Calculations on Br5 Mn1 Ru1 [P1] with r2SCAN+U+rVV10 yield a formation energy of -0.7 eV per atom.